Simulation summary

TPSS run on Co2NiCu3 (P3m1) finished: near-Fermi-level density of states (DOS, window half-width ≈ 0.2 eV) = 0.801 states/eV per atom, spin polarisation near the Fermi level = -59.39 %, largest atomic spin magnetic moment = 1.787 Bohr magnetons
HSE12s run on IrCo3Ni2 (Amm2) (remark: doubtful: the cell isn't fully relaxed) finished: near-Fermi-level density of states (DOS, window half-width ≈ 0.2 eV) = 0.277 states/eV per atom, spin polarisation near the Fermi level = -19.61 %, largest atomic spin magnetic moment = 2.454 Bohr magnetons